Crystal & Space group & Functional & Frequency of the most intense IR-active phonon [cm⁻¹] & Maximum IR mode intensity [km/mol] & Total IR intensity [km/mol] & max. polar LO freq. [cm⁻¹] \\
\hline
Ga2Ca3O6 & I4/mmm, tetragonal & r²SCAN & 312 & 2190 & 7546 & 768 \\